| Formula | Symmetry | Case | Method | Remark | Result |
|---|---|---|---|---|---|
| osmium monosilicide (OsSi) | Pm-3m, no. 221 | freestanding 1.25-nm-thick (110)-oriented thin film, 6 atomic layers thick, [1-10] transport direction, T = 300 K | RPBE on rescaled r²SCAN geometries | not checked against measurements | ballistic conductance per width 7.62 G₀/nm; ballistic conductance per cross-sectional area 0.469 ×10¹⁵ S/m²; ratio to the bulk's ballistic conductance per area 0.975; ratio to the bulk's conductivity (at the same constant relaxation time) 0.457 |
| single Sn atom adsorbed on clean GaN(10-10) | - | - | transition-state theory on rev-vdW-DF2 with r²SCAN+rVV10's prefactor | the same calculation in r2SCAN+rVV10 missed its lab check on barriers; assumes that the spin changes freely along the path | rate per path of hopping in the easiest direction (25 °C) 870000 s⁻¹; rate per path of hopping in the easiest direction (100 °C) 1.7e+07 s⁻¹; rate per path of hopping in the easiest direction (250 °C) 5e+08 s⁻¹; rate per path of hopping in the easiest direction (400 °C) 3.3e+09 s⁻¹ |
| zinc blende AlN with In on 16.7% of the cation sites and La on 16.7% of the cation sites | - | stress-free, one quasi-random Al32In8La8N48 cell | r²SCAN+rVV10 | not checked against measurements; sensitive to the k-mesh or electronic state | energy relative to the wurtzite phase 30.2 meV per formula unit |
| NH2- and NH-covered beta-phase Si3N4(0001) (6.0 and 6.0 per nm², respectively) | - | C atom (in C9H24N3Zr; bonded to 2 H, N and C; one of 3 alike) of the adsorbed product of the step N-H* + Zr(NEtMe)4 → N-Zr(NEtMe)3* + HNEtMe, surface concentration Γ = 0.67 nm⁻² | PBEsol ΔSCF on r²SCAN+rVV10 geometries | its lab check passed, but had no case like this; the product may have lower forms | core-level C 1s binding energy (from the vacuum level of the adsorbate-free surface, calibrated to one measured line) 289.44 eV |
| aluminum nitride (AlN) | - | Zn-Ti pair (ZnAl–TiAl), ground-state structure at each charge state q | HSE06 | not checked against measurements | lowest principal value of the elastic dipole (positive if it expands the crystal) (charge +1, Fermi level at the valence band top) 8.0 eV; middle principal value of the elastic dipole (positive if it expands the crystal) (charge +1, Fermi level at the valence band top) 8.6 eV; highest principal value of the elastic dipole (positive if it expands the crystal) (charge +1, Fermi level at the valence band top) 9.7 eV |
| amorphous In-Ga-Zn oxide (In:Ga:Zn = 10:1:1) | - | O atom (bonded to 3 In and 1 Zn at 2.12 to 2.18 Å), defect-free, quenched sample 7 | HSE06 on r²SCAN geometries | such values missed their lab check; a learned potential made the glass | quadrupole coupling C_Q of ¹⁷O 2.72 MHz |
| gaseous SnBrI3 | - | name: bromotriiodotin | binary-encounter-Bethe (BEB) theory on G0W0 levels//ωB97X-D3(BJ) | not checked against measurements | total electron-impact ionization cross section at 100 eV 21.6 Å²; total electron-impact ionization cross section at 200 eV 15.5 Å²; total electron-impact ionization cross section at 500 eV 8.45 Å²; total electron-impact ionization cross section at 1000 eV 4.96 Å² |
| glassy HfAl2O5 | - | one Ne atom, at one cell's bottleneck, in a ring of 4 Al, 1 Hf and 5 O atoms, centred 1.87 Å from the nearest atom of the undisturbed glass, closest contact Ne to O 2.19 Å | rev-vdW-DF2 on r²SCAN+rVV10 geometries | not checked against measurements; a learned potential made the glass; the top is approximate, as no saddle converged | barrier to permeation (highest point of the easiest path through the glass, relative to the free gas) 2.07 eV; barrier to diffusion (highest point of the easiest path through the glass, relative to the lowest site) 1.13 eV |
| cubic yttrium(III) oxide | Ia-3, no. 206 | Fe at the Y position (FeY), 6-fold O-coordinated Y site, mean distance 2.28 Å, total magnetic moment 3 μB for q = +2 and 4 μB for q = +1 | DD-r²SCAN | - | mass-weighted displacement ΔQ between the charge states (+2/+1) 2.27 amu^½ Å; largest displacement of an atom between the charge states (+2/+1) 0.29 Å |
| gaseous Ru(SiH2Cl)Cl3 | - | - | PW6B95-D3(BJ)//ωB97X-D3(BJ) | - | energy of the singlet relative to the triplet 8.6 kJ/mol |
| Ga dangling bond (backed by three N) with Si in place of the Ga near the interface of SiO2 on GaN(1-100) | - | GaN side of interface 1, d = 0.6 Å | HSE06 | one site in one model; this method missed its lab check | transition level above valence band of GaN (+2/+1) 1.55 eV; transition level above valence band of GaN (+1/0) 2.77 eV |
| magnesia (MgO) | - | H-Ga pair (H_{i}–Ga_{Mg}), charge +1, spin 1/2, about C4v symmetry, nucleus: Mg with 6 O at 2.08 to 2.12 Å, 4.46 Å from the atom with the most spin, mean of 4 alike | PBEsol on HSE06 geometries | this charge is never the stable one; the isotropic part lacks core polarization | isotropic ²⁵Mg hyperfine coupling a -4.67 MHz; axial ²⁵Mg hyperfine coupling b (A∥ = a + 2b) -0.28 MHz |
| an extra Pt atom in amorphous Ni50Zr50 | - | relaxed from the largest voids, mean over sites | r2SCAN | not checked against measurements; a learned potential made the glass | solution energy (against bulk Pt) -1.63 eV; solution energy at the easiest hop's saddle (against bulk Pt) -0.59 eV |
| chlorine-modified silicon (100) (starting surface: clean, p(2×2) asymmetric dimers, amount added: 8.5 atoms/nm²) | - | recoil ejection of SiCl2 from the surface, single 6.226 eV recoil event, entire SiCl2 fragment knocked perpendicularly away from the surface, initially held by 2 Si–Si bonds with its Si atom 3.57 Å lower than the highest atom, lateral cell area 1.18 nm², 0 K | r²SCAN molecular dynamics | - | largest displacement in the slab (as the SiCl2 comes clear) 1.14 Å |
| H3PO4-mediated Si–N bond breaking with H3O⁺ participation in the Si(NH2)(OH)2-N(SiH3)2 cluster model of SiN_x in aqueous media | - | microsolvated by 3 additional H2O, c(preassociated etchant) = 1 mol/L, associative path | r²SCAN-D4/SMD//B3LYP-D4 | this method missed its lab check; the change with temperature is unreliable; probably overstates the barrier, as another protonated group would leave first; ωB97M-V's Si-N barriers are far below those from measured etch rates | log10 of the Eyring rate per bond in s⁻¹ (80 °C, 1 mol/L of preassociated etchant) 7.7; log10 of the Eyring rate per bond in s⁻¹ (160 °C, 1 mol/L of preassociated etchant) 8.2 |
| surface reaction HCOOH* → HCOO* + H* over Ir(111) at a Me-amd coverage of 2.5 per nm² | - | 1.61 nm² cell, Me-amd: N,N'-dimethylacetamidinate | rev-vdW-DF2 | this method missed its lab check on clean surfaces' barriers; the barrier may be too high, as the path starts above the reactants' lowest state; any barrier to entering the layer is left out | energy of the transition state relative to the gas-phase reactant -0.47 eV |